Within LDA, Ti (space group Im-3m) (at 10 GPa) is found to have a calculated bandgap of 0.00 eV. As measured, Ti (β (bcc), Im-3m) at ambient pressure has a band gap of 0 eV (metallic, no gap). Within revTPSS, Sn4C9Si3 (space group P3m1, no. 156) is found to have a calculated bandgap of 0.00 eV. Within PBEsol, HfSiC2 (space group P3m1, no. 156) (+2% uniaxial deformation along [0001]) is found to have a calculated bandgap of 0.99 eV. 3R-MoS2 was studied in GW (G₀W₀@PBE), where its calculated bandgap equals 1.10 eV. Within PBE0@PBE, W2S3Se (space group P-3m1) is found to have a calculated bandgap of 1.76 eV. AgSbS2 (space group R-3) (on the lattice of AgAsS2) was studied in PBEsol, where its calculated bandgap equals 0.00 eV. Experimentally, unstrained AgSbS2 (phase not stated) has a band gap of 1.73 eV. A two-dimensional crystal of ordered Sn0.5Ge0.5Te was studied in revPBE, where its calculated bandgap equals 0.70 eV. BaSrTi2O6 (space group P4/mmm, no. 123) was studied in HSE03, where its calculated bandgap equals 2.96 eV. In experiments on Ba0.5Sr0.5TiO3 (alloy, Pm-3m), the optical gap is 3.05 eV (film, spin-coated at 5500 rpm on Si, annealed at 850 C, Tauc plot from reflectance). Within PBE0, perovskite SrSnO3 (space group Pnma, no. 62) (+2% uniaxial deformation along [010]) is found to have a calculated bandgap of 3.75 eV. Experiment gives unstrained SrSnO3 (perovskite, Pnma) an optical gap of 4.06 eV. Within PBE+D3(BJ), B4NPAs2 (space group Pmm2, no. 25) (at 3 GPa) is found to have a calculated bandgap of 0.00 eV. ordered Zr0.5Ti0.5N (space group R-3m, no. 166) (-1.6% (0001) biaxial strain) was studied in PBEsol, where its calculated bandgap equals 0.00 eV. NaCoO2 (space group Pmmn, no. 59) was studied in SCAN, where its calculated bandgap equals 0.49 eV. Within B3LYP, YTlOSe (space group Pmm2, no. 25) is found to have a calculated bandgap of 1.51 eV. Within RPBE, Ni2InSb (space group Immm, no. 71) (at 2 GPa) is found to have a calculated bandgap of 0.00 eV. Within PBE, ordered NbW0.5Mo1.5 (space group Cmm2, no. 35) (-3% biaxial strain parallel to (001), zero out-of-plane strain) is found to have a calculated bandgap of 0.00 eV. A sheet of HfO2 (+1.2% biaxial strain in its plane) was studied in PBE, where its calculated bandgap equals 4.89 eV. Within PBE0, layered LiCoO2 (space group R-3m, no. 166) is found to have a calculated bandgap of 4.85 eV. Within HSEsol, B2NP (space group P-6m2, no. 187) is found to have a calculated bandgap of 0.76 eV. MoZrS4 (space group Cmmm) (at 2 GPa) was studied in GFN1-xTB (tight binding), where its calculated bandgap equals 0.00 eV. Within AM05, CuInSn (space group I4mm) is found to have a calculated bandgap of 0.00 eV. TaCrC2 (space group R-3m, no. 166) was studied in SCAN, where its calculated bandgap equals 0.00 eV. wurtzite SiC (+2.4% biaxial strain parallel to (10-10), zero out-of-plane strain) was studied in GW (G₀W₀@PBE), where its calculated bandgap equals 3.01 eV. In the lab, unstrained SiC (2H, P63mc) shows a band gap of 3.2 eV. Al2TaNbS8 (space group C2, no. 5) (-3% (001) biaxial strain) was studied in RPBE, where its calculated bandgap equals 1.47 eV. Within revTPSS, MgCuW2O8 (space group P2, no. 3) is found to have a calculated bandgap of 0.00 eV.